Simulation summary

compound; symmetry; theory; remark; result
cubic LiYAuAl; F-43m; PBEsol on HSE06 bands+SOC; -; "mean mobility of electrons over crystal directions at 300 K 136.6 cm² V⁻¹ s⁻¹; hole mobility at 300 K averaged over x, y and z 254.3 cm² V⁻¹ s⁻¹"
rhombohedral SrMgS2O8; R-3; DFT-PBEsol; doubtful; harmonic mean of the directional hole effective masses 3.034 m_e
tetragonal KVBr4Cl2; I-4m2; DFT-PBEsol; doubtful; electron band mass 1.92 m_e
tetragonal W3Si2; P4/mbm; DFT-PBEsol; -; "crystallographic density Dx 14.22 g/cc; mean nearest-neighbour distance 2.518 Å; a-axis length 6.574 Å; unit cell dimension c 3.284 Å; mean first-shell distance at the W site 2.542 Å"